Simulation summary

Q: What does r²SCAN give for a Zn atom (bonded to 4 O; 2.16 Å from the defect) at an O vacancy holding two H (charge 0; as two H on metals; the missing O was bonded to 2 In and 1 Zn; nearest metals In at 2.0 Å, In at 2.1 Å, Zn at 2.2 Å, Ga at 2.9 Å and Zn at 3.3 Å) in a-InGaZnO4 obtained at a quenching rate of 3 K ps⁻¹ (remark: not checked against measurements; a learned potential made the glass; with the core hole its sign may differ)?
A: The initial-state Zn 1s binding energy relative to the average for zinc in the defect-free film is 0.63 eV and the Zn 1s BE shift (initial state only, same atom, defective minus pristine) is 0.72 eV.